{"formula": "amorphous SiO₂ surface bearing 4.1 OH groups per nm²", "case": "reaction O-H* + CoCp2 → O-Co(C5H5)* + CpH (CoCp2 = bis(cyclopentadienyl)cobalt) at a full inhibitor layer of bis(dimethylamino)dimethylsilane (bound by SiMe2(NMe2)2 + H* → SiC4H12N* + C2H7N; 2.1 per nm²), less one molecule per cell,, at a gas pressure of 10 Pa, in a 1.45 nm² simulation cell", "xc": "transition-state theory on optB88-vdW//r²SCAN+rVV10", "remark": "not checked against measurements; from a constrained structure, not a true saddle; one patch of a glass that a learned potential made; the reference layer relaxed to a lower form; the slab has a lower form; with estimated vibrations", "log10 of the net rate per site in s⁻¹, ignoring competing reactions (150 °C)": -4.8, "log10 of the net rate per site in s⁻¹, ignoring competing reactions (250 °C)": -4.1, "log10 of the net rate per site in s⁻¹, ignoring competing reactions (350 °C)": -3.6}
{"formula": "amorphous Al₂O₃ surface bearing 7.2 OH groups per nm²", "case": "reaction O-H* + GaMe3 → O-GaMe2* + CH4 (GaMe3 = trimethylgallium) at a full inhibitor layer of (dimethylamino)trimethylsilane (bound by SiMe3(NMe2) + H* → SiC3H9* + C2H7N; 2.7 per nm²), less one molecule per cell,, at a gas pressure of 10 Pa, in a 1.11 nm² simulation cell", "xc": "transition-state theory on optB88-vdW//r²SCAN+rVV10", "remark": "not checked against measurements; one patch of a glass that a learned potential made; the slab has a lower form; with estimated vibrations", "log10 of the net rate per site in s⁻¹, ignoring competing reactions (150 °C)": 4.4, "log10 of the net rate per site in s⁻¹, ignoring competing reactions (250 °C)": 4.3, "log10 of the net rate per site in s⁻¹, ignoring competing reactions (350 °C)": 4.2}